DFT-r2SCAN predicts that Eu2BN2Br (R-3m, No. 166) has a formation energy per atom of -1.59 eV atom⁻¹.

DFT-PBE gives Rb2SrCaF6 (Fm-3m, No. 225) a formation energy per atom of -3.41 eV atom⁻¹.

PBE0 predicts that Be2ScF7 (Pa-3, No. 205) has a magnetic moment per atom of 0.00 μ_B/atom.

r²SCANh predicts that Ag2MnS2 (Cc, No. 9) has a calculated smallest direct band-gap energy E_g,dir of 2.60 eV and a mass density of 4.96 g/cm^3.